First-principles data

Crystal, Symmetry, Theory, Result
V3SbO9, Cc, DFT (r2SCAN), effective hole mass along a direction tilted 6° from the c axis 5.1 m0; effective mass of holes in the b direction 11 m0; hole eff. mass (6° from bc-plane normal) 16 m0
Bi1 Nb1 O4, Cmc21, DFT (r2SCAN), hole effective mass along the a axis 0.95 m0; hole effective mass along the c axis 6.0 m0; effective mass of holes in the b direction 8.8 m0
H3 La3 O8 V1, P21/m, r²SCAN+U, effective mass of holes in the b direction 13 m0
Cl4 In1 U1, C2/c, r²SCAN+U, effective hole mass along a direction tilted 6° from the c axis 8.3 m0; effective mass of holes in the b direction 9.6 m0
B2 Cs4 O5, Cm, DFT (r2SCAN), effective mass of holes at 14° to the ab-plane normal 7.5 m0; effective mass of holes in the b direction 30 m0; hole effective mass at 14 degrees from the crystallographic a direction 45 m0
Cr2 Cs3 Na1 O8, P-3m1, DFT (r2SCAN), hole effective mass in the ab plane 10 m0; hole effective mass along the c axis 3.1 m0
Ag2 B1 F1 O2, Cmcm, DFT (r2SCAN), effective mass of holes in the b direction 2.8 m0; hole effective mass along the a axis 3.5 m0; hole effective mass along the c axis 5.3 m0
Cd1 Fe1 O8 Pa2, I-4, DFT (r2SCAN), hole effective mass in the ab plane 3.8 m0; hole effective mass along the c axis 7.2 m0
Ga1 Ge1 Li1 O4, R-3, DFT (r2SCAN), hole effective mass in the ab plane 7.8 m0; hole effective mass along the c axis 20 m0
C12H12N2O8S, P-1, r²SCAN+rVV10, effective hole mass along a direction tilted 7° from the c axis 48 m0
Cr1 F5 Sr1, P21/c, r²SCAN+U, hole effective mass along the a axis 44 m0
Ba2 Ca1 Co2 O6, R-3m, r²SCAN+U, hole effective mass in the ab plane 1.5 m0
Cl1 La1 O4 W1, Pnma, DFT (r2SCAN), hole effective mass along the c axis 1.9 m0; effective mass of holes in the b direction 1.9 m0; hole effective mass along the a axis 6.1 m0
Fe1 O4 Sb1, Cmmm, r²SCAN+U, hole effective mass along the a axis 1.4 m0; hole effective mass along the c axis 3.6 m0; effective mass of holes in the b direction 5.9 m0
Al1 As1 S1 Zn1, R3m, DFT (r2SCAN), hole effective mass in the ab plane 0.39 m0; hole effective mass along the c axis 2.4 m0
V3O5F, P-1, r²SCAN+U, hole effective mass at 3° from [110] 0.92 m0; hole effective mass at 3° from [1−10] 3.9 m0; out-of-plane hole effective mass (⊥ ab) 13 m0
C18H36N8O8S2, P-1, r²SCAN+rVV10, hole effective mass along the a axis 3.9 m0
Pb4 S5 Sr1, Immm, r²SCAN+rVV10, effective mass of holes in the b direction 0.19 m0; hole effective mass along the a axis 0.25 m0; hole effective mass along the c axis 0.46 m0
Br8 Ga2 Mn1, C2/m, r²SCAN+U+rVV10, hole effective mass at 17° from [10−1] 5.0 m0; effective mass of holes in the b direction 18 m0
Ba1 Ca1 O6 Sn2, Pmc21, DFT (r2SCAN), effective mass of holes in the b direction 2.5 m0; hole effective mass along the c axis 2.7 m0; hole effective mass along the a axis 3.0 m0
C16H19BrO3, P-1, r²SCAN+rVV10, effective mass of holes in the [111] direction 4.3 m0; hole effective mass at 19° from [10−1] 34 m0
K4Nb2O7, C2/m, DFT (r2SCAN), effective mass of holes in the b direction 4.5 m0; hole eff. mass (4° from bc-plane normal) 5.5 m0; effective hole mass along a direction tilted 4° from the c axis 6.6 m0
C26H12N4S2, P-1, r²SCAN+rVV10, hole effective mass at 23° from [01−1] 1.6 m0; hole effective mass at 14° from [011] 4.6 m0
Ho1 Mn2 O5, Pbam, r²SCAN+U, hole effective mass along the c axis 4.2 m0; hole effective mass along the a axis 4.4 m0